Calculated properties

Formula	Space group	Theory	Result	observed
BaSrCeO4	Pnma	r²SCAN	calculated density 5.88 g/cm3; decomposition energy ΔEd (compound minus competing phases) 52 meV atom⁻¹; cohesion energy 5.99 eV per atom	-
GaCu3Ca4	Amm2, No. 38	GGA-PBEsol	calculated density 3.71 g/cm3; density of states at the Fermi level 0.55 per eV per atom	-
BaCuInS3	Cmcm	r²SCAN	calculated density 5.13 g/cm3; decomposition energy ΔEd (compound minus competing phases) 46 meV atom⁻¹; cohesion energy 4.07 eV per atom	-
SnIn2Rh	P42/mnm, No. 136	r2SCAN+rVV10	calculated density 8.44 g/cm3; decomposition energy ΔEd (compound minus competing phases) 148 meV atom⁻¹; cohesion energy 3.89 eV per atom; density of states at the Fermi level 0.45 per eV per atom	-
GdHf6NbO16	P1	r²SCAN	calculated density 9.17 g/cm3; decomposition energy ΔEd (compound minus competing phases) 39 meV atom⁻¹; cohesion energy 7.59 eV per atom	-
Bi4LiS7	Cm, No. 8	r2SCAN+rVV10	calculated density 6.20 g/cm3; decomposition energy ΔEd (compound minus competing phases) 73 meV atom⁻¹; cohesion energy 3.28 eV per atom; density of states at the Fermi level 0.37 per eV per atom	-
lithium metastannate	C2/c, No. 15	r²SCAN	calculated density 5.15 g/cm3; decomposition energy ΔEd (compound minus competing phases) -49 meV atom⁻¹; cohesion energy 4.55 eV per atom	Li2SnO3 (β, C2/c): density 4.98 g/cm³ (single crystal, X-ray density, X-ray diffraction)
BaNiP2O7	P-1	r2SCAN+U	calculated density 4.30 g/cm3; decomposition energy ΔEd (compound minus competing phases) -4 meV atom⁻¹	-
ScMgPt2	Fm-3m	r²SCAN	calculated density 11.45 g/cm3; decomposition energy ΔEd (compound minus competing phases) 13 meV atom⁻¹; cohesion energy 5.40 eV per atom; density of states at the Fermi level 0.48 per eV per atom	-
MgAlSbTe	Pca21	r2SCAN+rVV10	calculated density 3.99 g/cm3; decomposition energy ΔEd (compound minus competing phases) 52 meV atom⁻¹; cohesion energy 3.30 eV per atom	-
NbCuAg15P15N32	I-4, No. 82	r2SCANh	calculated density 6.26 g/cm3	-
anhydrous magnesium sulfate	C2/m, No. 12	r2SCAN+rVV10	calculated density 3.05 g/cm3; decomposition energy ΔEd (compound minus competing phases) 23 meV atom⁻¹; cohesion energy 4.87 eV per atom	MgSO4 (orthorhombic): density 2.908 g/cm³ (calculated from unit cell, X-ray); MgSO4 (phase not stated): cohesive energy 2708.1 kJ/mol (enthalpy of atomisation at 298 K)